Computed values

Crystal & Symmetry & System & observed & Method & Vacuum work function [eV] \\
\hline
Zr2WRe3 intermetallic & R-3m, No. 166 & (11-23) face & - & r2SCAN & 4.27 \\
(10-10) Zr3GeC2 surface & P6_3/mmc, No. 194 & - & - & r2SCAN & 3.72 \\
Ba4MnCu4Al intermetallic & P2_1/m, No. 11 & (001) face & - & r2SCAN+rVV10 & 2.73 \\
UN & R-3m & (01-12) surface & UN (Fm-3m): work function = 3.1 eV (thermionic emission) & r2SCAN+rVV10 & 2.57 \\
RaTaO3 (radium tantalum oxide) & Pm-3m, No. 221 & (110) face & - & r2SCAN & 2.71 \\
Hf4AgHg intermetallic & P4/mmm, No. 123 & (001) face & - & r2SCAN+rVV10 & 3.95 \\
TaNi2Ru & Ama2 & (010) surface, no spin & - & r2SCAN & 4.79 \\
Zr2Co3Al intermetallic & P6_3/mmc, No. 194 & (10-12) face & - & r2SCAN & 3.52 \\
ThNiCu2 intermetallic & R-3m, No. 166 & (11-20) face, non-spin-polarized & - & r2SCAN & 3.79 \\
(0001) Nb4Ta4Ge3C6 surface & P-6m2, No. 187 & - & - & r2SCAN & 5.62 \\
Pd3Cu2Au4Sn intermetallic & R-3m, No. 166 & (11-20) face & - & r2SCAN+rVV10 & 4.97 \\
Y5Pd3 intermetallic & P6_3/mcm, No. 193 & (0001) face & - & r2SCAN & 2.88 \\
Lu3Pd4 intermetallic & R-3, No. 148 & (3-2-12) face & - & r2SCAN+rVV10 & 3.77 \\
Pb2IrO6 (lead iridium oxide) & P4_2/mnm, No. 136 & (101) face & - & r2SCAN & 4.64 \\
CuAl & Pmma & (001) surface & - & r2SCAN & 4.35 \\
Ba2ZrTaO6 (barium zirconium tantalum oxide) & Fm-3m, No. 225 & (111) face & - & r2SCAN & 3.20 \\
HfTiRu4Ge2 (hafnium titanium ruthenium germanide) & R-3m, No. 166 & (01-18) face & - & r2SCAN & 4.27 \\
(111) CaF2-type NiSi2 surface & - & non-spin-polarized & NiSi2 (Fm-3m): work function = 5.03 eV & PBEsol & 4.61 \\
CoGe (cobalt germanide) & P-62m, No. 189 & (20-21) face, non-spin-polarized & - & r2SCAN & 4.89 \\
LiAlMo2N4 & Pnnm & (010) surface & - & r2SCAN & 3.19 \\
Cs2Sc6Te9 (cesium scandium telluride) & P-62m, No. 189 & (0001) face & - & r2SCAN+rVV10 & 1.20 \\
Fe8Ga & R-3 & (10-11) surface & - & r2SCAN & 4.30 \\
(211) CaF2-type Ga2Pt surface & - & - & - & r2SCAN & 4.45 \\
VMo2N5 (vanadium molybdenum nitride) & Cmcm, No. 63 & (043) face & - & r2SCAN+rVV10 & 5.41 \\